First-principles data

Formula  Case  Method  Remark  Result
the reaction Ti(CH3)Cl2* → TiCl2* + CH3* on Si/Ti-terminated C54-TiSi2(131) (axes a < b < c)  -  harmonic transition-state theory on optB88-vdW//rev-vdW-DF2  the same calculation in rev-vdW-DF2 missed its lab check on barriers  log10(k_f/s⁻¹) at 200 °C 8.1; log10(k_f/s⁻¹) at 300 °C 8.8; log10(k_f/s⁻¹) at 400 °C 9.2; log10 of the reverse reaction rate per site in s⁻¹ at unit coverages and 300 °C 8.8
(0001) face of beta-Si₃N₄ bearing 6.0 fluorine atoms and 6.0 NH per square nanometer  ligand transfer F* + Si(CH3)3(NMe2) → NMe2* + SiF(CH3)3, which hands NMe2 to a top Si atom (originally bonded to 3 N and 1 F), 1.50 nm² cell  ωB97M-V//r2SCAN+rVV10  not checked against measurements  initial-state adsorption energy E_ads (negative values indicate binding) -0.57 eV; reaction energy from the separated reactants to the separated products -0.19 eV; ΔE_rxn (separated reactants → adsorbed products, before desorption) -0.75 eV; reaction energy of the product desorption step 0.56 eV
reaction MoO(acac)2* → Mo(acac)2* + O* on Mo(111)  acac: acetylacetonate  rev-vdW-DF2  this method missed its lab check  transition-state energy relative to the adsorbed reactant 0.65 eV
the transition state of the gas-phase oxidative addition Ru(CH2CHCH2)2 + H2O → RuH(CH2CHCH2)2(OH)  singlet path  ωB97X-D3(BJ)  -  d(O–H) of the breaking bond 1.50 Å; Mayer bond order of the breaking O–H bond 0.30; forming Ru–O bond length 2.11 Å; Mayer bond order of the developing ruthenium–oxygen bond 0.54; forming Ru–H bond length 1.56 Å; Mayer bond order of the developing ruthenium–hydrogen bond 0.63